{"formula": "Ca5Sb3F", "sg": "P63/mcm", "xc": "r2SCAN meta-GGA", "formation enthalpy [eV per atom]": -1.74}
{"formula": "tungsten molybdenum germanide W₇Mo₂Ge", "sg": "P4̄m2", "xc": "r2SCAN meta-GGA", "formation enthalpy [eV per atom]": 0.07}
{"formula": "ZrCuGeAs", "sg": "P4/nmm", "xc": "r2SCAN meta-GGA", "formation enthalpy [eV per atom]": -0.66}
{"formula": "titanium silver nitride Ti₂Ag₂N", "sg": "P3̄m1", "xc": "DFT (PBEsol)", "formation enthalpy [eV per atom]": -0.83}
{"formula": "zirconium silicon selenide", "sg": "P4/nmm", "xc": "r2SCAN meta-GGA", "formation enthalpy [eV per atom]": -1.21}
{"formula": "rhodium hafnium germanide Rh₂HfGe", "sg": "I4/mmm", "xc": "r2SCAN meta-GGA", "formation enthalpy [eV per atom]": -0.84}
{"formula": "Hf3PbB", "sg": "Pm-3m", "xc": "r²SCAN+rVV10", "formation enthalpy [eV per atom]": -0.33}
{"formula": "scandium zirconium telluride ScZr₂Te₆", "sg": "P3̄1m", "xc": "DFT (PBE)", "formation enthalpy [eV per atom]": -0.92}
{"formula": "strontium copper iron oxide Sr₂CuFeO₅", "sg": "Pmmm", "xc": "r²SCAN+U", "formation enthalpy [eV per atom]": -2.14}
{"formula": "magnesium molybdenum oxide MgMoO₃", "sg": "P1̄", "xc": "r2SCAN meta-GGA", "formation enthalpy [eV per atom]": -2.41}
{"formula": "rhodium thallium boride Rh₃TlB₂", "sg": "P6̄m2", "xc": "r²SCAN+rVV10", "formation enthalpy [eV per atom]": -0.32}
{"formula": "Pa-Ir compound Pa₃Ir", "sg": "Pm3̄m", "xc": "DFT (PBE)", "formation enthalpy [eV per atom]": -0.06}
{"formula": "alpha-diarsenic triselenide", "xc": "r²SCAN+rVV10", "formation enthalpy [eV per atom]": -0.14, "measured": "formation enthalpy = -102.5 kJ/mol (monoclinic, 298.15 K)"}
{"formula": "BaMg₂(SO₄)₃", "sg": "R3̄c", "xc": "r2SCAN meta-GGA", "formation enthalpy [eV per atom]": -2.22}
{"formula": "MgPoO₃", "sg": "R3̄", "xc": "r2SCAN meta-GGA", "formation enthalpy [eV per atom]": -1.75}
{"formula": "Pb2NiF6", "sg": "I4/mmm", "xc": "r²SCAN+U", "formation enthalpy [eV per atom]": -2.49}
{"formula": "Mg-Pt-Ag compound Mg₂PtAg", "sg": "Fm3̄m", "xc": "DFT-LDA", "formation enthalpy [eV per atom]": -0.58}
{"formula": "LuOsB4", "sg": "Cmmm", "xc": "r2SCAN meta-GGA", "formation enthalpy [eV per atom]": -0.63}
{"formula": "NbOBr2", "sg": "C2", "xc": "r²SCAN+D4", "formation enthalpy [eV per atom]": -1.79}
{"formula": "ilmenite-type MgSnO3", "sg": "R-3", "xc": "r2SCAN meta-GGA", "formation enthalpy [eV per atom]": -2.31}
{"formula": "Mg-Hg compound Mg₂Hg", "sg": "Pnma", "xc": "r2SCAN meta-GGA", "formation enthalpy [eV per atom]": -0.23, "measured": "Mg2Hg (phase not stated): formation enthalpy = -0.276 eV/atom (298 K, Knudsen effusion mass spectrometry)"}
{"formula": "ruthenium aluminum silicide Ru₄AlSi₃", "sg": "P4/mmm", "xc": "r2SCAN meta-GGA", "formation enthalpy [eV per atom]": -0.73}
{"formula": "PbZrSi2O8", "sg": "C2/m", "xc": "r²SCAN+rVV10", "formation enthalpy [eV per atom]": -2.71}
{"formula": "PaTe2", "sg": "P-3m1", "xc": "DFT (PBEsol)", "formation enthalpy [eV per atom]": -0.66}